Task: estimate the DD-PBE0 on HSE06 geometries result for C on O's site next to a vacancy of O in HfO2 [Pca21] (charge -1, spin 1/2, on the O site with 3 Hf at a mean 2.10 Å and the O site with 4 Hf at a mean 2.18 Å, about C1 symmetry, nucleus: O with 3 Hf at 2.05 to 2.17 Å, 3.74 Å from the atom with the most spin) (remark: this charge is never the stable one; the electron may be partly the host's own).
Answer: ¹⁷O isotropic hyperfine coupling constant -9.01 MHz, anisotropic part b of the ¹⁷O hyperfine interaction (A∥ = a_iso + 2b) -2.64 MHz, ¹⁷O CQ 1.63 MHz and Voronoi spin population of the atom 0.041 electrons

Q: What does r2SCAN on HSE06 geometries give for F on O's site next to Mg on Si's site in alpha-quartz SiO2 [P3221] (charge 0, spin 1/2, about C1 symmetry, nucleus: O with 1 Si at 1.67 Å and 1 Mg at 1.99 Å, with the most spin) (remark: HSE06, which gave the structure, may spread the hole too far; in a test radical the isotropic part was over 25% off the all-electron value)?
A: The ¹⁷O isotropic hyperfine coupling constant is -76.4 MHz and the anisotropic part b of the ¹⁷O hyperfine interaction (A∥ = a_iso + 2b) is -105 MHz.

Task: estimate the PBEsol on HSE06 geometries result for V_{O} in sapphire (Al2O3) (charge +1, spin 1/2, about C2 symmetry, nucleus: O with 4 Al at 1.84 to 2.01 Å, 1.95 Å from the atom with the most spin, mean of 2 alike).
Answer: ¹⁷O isotropic hyperfine coupling constant -25.3 MHz, anisotropic part b of the ¹⁷O hyperfine interaction (A∥ = a_iso + 2b) -4.25 MHz, ¹⁷O CQ 2.76 MHz and Voronoi spin population of the atom 0.030 electrons

Task: estimate the r2SCAN on HSE06 geometries result for Na_{Ga} in beta-Ga2O3 [C2/m] (charge -1, spin 1/2, on the Ga site with 6 O at a mean 2.00 Å, about C1 symmetry, nucleus: O with 2 Ga at 1.90 to 2.05 Å and 1 Na at 2.28 Å, with the most spin) (remark: in a test radical the isotropic part was over 25% off the all-electron value).
Answer: ¹⁷O isotropic hyperfine coupling constant -96.7 MHz and anisotropic part b of the ¹⁷O hyperfine interaction (A∥ = a_iso + 2b) -116 MHz

Q: What does PBEsol on HSE06 geometries give for V_{Zr} in baddeleyite (ZrO2) (charge -1, spin 1/2, about C1 symmetry, nucleus: O with 3 Zr at 2.06 to 2.11 Å, 2.89 Å from the atom with the most spin) (remark: the state is in doubt)?
A: The ¹⁷O isotropic hyperfine coupling constant is -3.46 MHz, the anisotropic part b of the ¹⁷O hyperfine interaction (A∥ = a_iso + 2b) is -3.25 MHz, the ¹⁷O CQ is 0.81 MHz and the Voronoi spin population of the atom is 0.020 electrons.